Sc3Pt3CuGe2 (space group P-62m), (10-10) surface, 5.7 Å film; DFT (PBEsol); surface energy σ: 1.9 J m⁻²